Calculations on the reaction MoCl* → Mo* + Cl* on Si-terminated Mo3Si(110) precovered with 5.9 Si per nm² (1.35 nm² cell) with harmonic transition-state theory on RPBE//rev-vdW-DF2 (remark: the surface itself rearranges; the products may have a lower form, or attract) yield a lg(k_rev/s⁻¹) at 300 °C, site-normalised, unit coverages of 13.1.
Calculations on the elementary step SiI3N(CH3)2* → SiI2N(CH3)2* + I* on the Si-terminated (210) surface of HfSi (cell with b < c < a) with harmonic transition-state theory on RPBE//rev-vdW-DF2 (remark: it probably has a faster way to split; further bonds break past the saddle) yield a lg(k_rev/s⁻¹) at 300 °C, site-normalised, unit coverages of 0.8 and a log10 of the reactive sticking probability at 300 °C of -0.2.
Calculations on the reaction Ir(CH2CHCH)* → Ir* + CH2CHCH* on Al/Ir-terminated IrAl(110) precovered with 5.9 Al(CH3) per nm² (1.02 nm² cell) with harmonic transition-state theory on optB88-vdW//rev-vdW-DF2 (remark: the same calculation in rev-vdW-DF2 missed its lab check on clean surfaces' barriers; the saddle is mainly another motion than the bond's breaking) yield a lg(k_rev/s⁻¹) at 300 °C, site-normalised, unit coverages of 3.3.
With harmonic transition-state theory on rev-vdW-DF2, we obtain for the reaction Si2H6* → SiH3SiH2* + H* on Co/Si-terminated CoSi(100) precovered with 1.9 (Cp) per nm² (1.56 nm² cell) (remark: this method missed its lab check on clean surfaces' barriers) a lg(k_rev/s⁻¹) at 300 °C, site-normalised, unit coverages of 7.4 and a log10(s_r) at 300 °C, with s_r the reactive sticking coefficient without blocking by the layer of 0.0.
Calculations on the surface step AlI3* + NiCl2* → AlClI3* + NiCl* on the aluminum-terminated (100) face of NiAl with harmonic transition-state theory on RPBE//rev-vdW-DF2 (remark: an adsorbate has partly split; close to its periodic image, so may depend on the cell's size; further bonds break past the saddle) yield a lg(k_rev/s⁻¹) at 300 °C, site-normalised, unit coverages of 4.2.
With harmonic transition-state theory on r2SCAN+rVV10//rev-vdW-DF2, we obtain for the reaction Al(CH3)3* → Al(CH3)2* + CH3* on Al-terminated γ-TiAl(110) precovered with 3.7 CH3CH(CH3)O per nm² (1.37 nm² cell) (remark: the same calculation in rev-vdW-DF2 missed its lab check on clean surfaces' barriers; the layer rearranges into a higher form than its reference, and a lower one may exist; the search may have missed a lower arrangement of the layer; the barrier may be far too high, as the top wasn't joined to the reactant; no saddle, as the path falls straight to the products; the slab's lower magnetic state isn't used) a lg(k_rev/s⁻¹) at 300 °C, site-normalised, unit coverages of -0.7 and a log10(s_r) at 300 °C, with s_r the reactive sticking coefficient without blocking by the layer of -6.8.
With harmonic transition-state theory on optB88-vdW//rev-vdW-DF2, we obtain for the reaction TaCp(CO)3* → TaCp(CO)2* + CO* on N-terminated ε-TaN(10-11) (remark: the same calculation in rev-vdW-DF2 missed its lab check on barriers; a pose with a barely broken bond is lower; the saddle has no imaginary mode on a rigid slab; an earlier saddle may be higher) a lg(k_rev/s⁻¹) at 300 °C, site-normalised, unit coverages of 7.8.
With harmonic transition-state theory on optB88-vdW//rev-vdW-DF2, we obtain for the reaction H2* → 2 H* on Ru(10-15) precovered with 1.8 chd per nm² (1.69 nm² cell, chd: 1,3-cyclohexadiene) (remark: the same calculation in rev-vdW-DF2 missed its lab check on clean surfaces' barriers) a lg(k_rev/s⁻¹) at 300 °C, site-normalised, unit coverages of 7.5 and a log10(s_r) at 300 °C, with s_r the reactive sticking coefficient without blocking by the layer of 0.0.